DFT results

Formula, Symmetry, System, Theory, Remark, Result, experiment
Pt3NaP, "P4/nmm, tetragonal", -, DFT-r2SCAN, -, net spin moment 0.00 Bohr magnetons per atom, -
Ge2TeSeS2, "P1, triclinic", -, DFT-HSE06, -, calculated direct gap Eg^dir 2.56 eV, -
SnO doped to 10^19.8 cm⁻³ with gallium and grown at 400 °C in 10^−3 bar of hydrogen with the anion chemical potential a fraction 1 of the way from the anion-poor to the anion-rich limit, -, -, VASP (PBEsol with hybrid band edges), "hydrogen from H2 or its compound with the anion, whichever gives it the lower chemical potential; in holes, at the solubility limit", base-10 logarithm of the doping limit per cm³ 16.19, -
TiIrGe, Pnma, (100) surface, DFT-r2SCAN, -, workfunction 3.55 eV, -
AlScCO, "P63mc, hexagonal", gap: HSE06, "the Bethe-Salpeter equation (on r2SCAN's bands, from HSE06's gap)", -, first bright exciton energy (based on the HSE06 gap) 3.27 eV, -
tetragonal AlNaH4, -, -, DD-RSH-CAM, -, calculated band gap Eg 7.47 eV, -
EuCd2P2, P-3m1, -, DFT-r2SCAN, -, {0001} Wulff area fraction 18 %, -
Na2KPO4, "I-42m, tetragonal", -, DFT-r2SCAN, -, D_calc 2.72 g/cm3; decomposition energy (negative if stable) -2 meV atom⁻¹; cohesion energy 4.60 eV per atom, -
GaAcGe, "P-3m1, trigonal", -, DFT-r2SCAN, -, D_calc 7.90 g/cm3; cohesion energy 4.20 eV per atom; N(EF) 0.219 per eV per atom, -
Be3SrO4, "P-62c, hexagonal", -, r2SCAN+rVV10, -, E_f -3.03 eV per atom, -
Ba2LiI5, "I4/mcm, tetragonal", -, DFT-HSE06, -, calculated direct gap Eg^dir 4.04 eV, -
"ZrO2: monoclinic ZrO2 with 1 C and 1 Y added, and 1 Zr removed, in charge state −1, structure 4ad6f3", -, -, DFT-r2SCAN, -, energy referenced to the starting point -0.20 eV, -
Pt-terminated Pt/Ni bilayer supported on Ru(0001) at T = 200 °C, -, -, VASP (RPBE), -, minimum exchange energy with the second layer 0.29 eV; M-CO stretch of top-site CO 456 cm-1; temperature of desorption 272 K; θ(CO) 0.007 ML, -
S defect in Al36Ga12N48 (−2% strain), -, -, HSE (32% exact exchange), -, E − E(unstrained binaries) 50 meV per cation, -
BiLaPbO6, "P312, trigonal", -, G0W0@r2SCAN, -, calculated Eg (G0W0) 3.32 eV, -
wurtzite-derived MoZn3N4, -, -, DFT-HSE06, -, calculated direct gap Eg^dir 3.56 eV, -
KRaBaPt, P3m1, -, DFT-PBEsol, -, E_f -0.42 eV per atom, -
RhInSn, I4/mmm, -, DFT-r2SCAN, -, net spin moment 0.00 Bohr magnetons per atom, -
CdNa2O2, "I4/mmm, tetragonal", -, r2SCAN+rVV10, -, D_calc 4.23 g/cm3; decomposition energy (negative if stable) 83 meV atom⁻¹; cohesion energy 3.15 eV per atom, -
Hf2Al2Ba4O11, "P63/mmc, hexagonal", -, DFT-r2SCAN, -, net spin moment 0.00 Bohr magnetons per atom, -
α-UOF4, -, -, r2SCAN+rVV10, -, E_f -3.46 eV per atom, UOF4 (phase not stated): formation enthalpy = -1924.6 kJ/mol (298.15 K)
W, Pm-3n, -, DFT-PBE, -, net spin moment 0.00 Bohr magnetons per atom, -
La2RbH2S2, "P-3m1, trigonal", -, DFT-r2SCAN, -, net spin moment 0.00 Bohr magnetons per atom, -
Sc2MgZrSb4, I4/mmm, -, DFT-r2SCAN, -, net spin moment 0.00 Bohr magnetons per atom, -